Crystal  System  Method  Remark  Result
Si(100)-(2×1) with the dangling bond of every dimer atom saturated by one Cl  Al atom (bonded to 3 Cl, and to Cl of the surface) of intact adsorbed AlCl3, coverage = 0.85/nm2  r²SCAN+rVV10  -  min. Al-Cl bond distance 2.08 Å; largest bond length d(Al–Cl) 2.09 Å; bond length between adsorbate Al and surface Cl 2.56 Å; height relative to the topmost heavy atom of the surface before adsorption 2.3 Å
Ir(111), with a quarter layer of O in fcc hollows (2×2)  Al atom (in AlCl2; bonded to 2 Cl, and to O and Ir of the surface) of reacted AlMeCl2 (split into AlCl2 (on Ir and O) and CH3 (on O)), coverage 0.98 per nm²  r²SCAN+rVV10  other products may be lower  min. Al-Cl bond distance 2.10 Å; largest bond length d(Al–Cl) 2.25 Å; bond length between adsorbate Al and surface O 1.79 Å; bond length between adsorbate Al and surface Ir 2.46 Å; height relative to the topmost heavy atom of the surface before adsorption 1.0 Å
α-cristobalite SiO2(101) surface with 4.9 Si-CH3 groups per nm²  Al atom (bonded to 3 Cl, and to O of the surface) of intact adsorbed AlCl3, coverage = 0.61/nm2  r²SCAN+rVV10  -  min. Al-Cl bond distance 2.10 Å; largest bond length d(Al–Cl) 2.12 Å; bond length between adsorbate Al and surface O 1.93 Å; height relative to the topmost heavy atom of the surface before adsorption 0.4 Å